Simulation summary

Formula	System	Theory	Remark	Energy of the heaped or upright form less the flat-lying form [eV]
Ir_2 cluster on monolayer MoSe₂	unreacted with the surface	r2SCAN+rVV10	this method missed its lab check; rests on an intact structure that is metastable against reacting with the surface; the program warned about an electronic state; the flat form isn't level	-0.13